Computed values

Mn2Al (space group I4/mmm), +1% biaxial strain in the (110) plane by optPBE-vdW -> D(E) averaged from about 0.2 eV below to about 0.2 eV above E$_F$ 0.970 states/eV per atom, average band velocity magnitude at E$_F$ 2.033 10⁵ m/s, strain energy 2.716 meV/atom, mean in-plane stress (negative in compression) 3.824 GPa
tetragonal Fe$_2$NiAl$_3$ (space group P4/mmm), on the lattice of Fe2IrAl3 by PBEsol+SOC -> net spin moment 0.18 μ_B/atom
monoclinic IrCo$_4$Ni$_3$ (space group C2/m) by PBEsol -> net spin moment 1.09 μ_B/atom
trigonal Sn$_2$ZnCdTe$_4$ (space group P3m1), +2% biaxial strain in the (0001) plane, other dimensions held by rev-vdW-DF2 (remark: doubtful: the gap is so narrow that the bands may be inverted) -> directionally averaged hole effective mass (harmonic mean) 0.310 m₀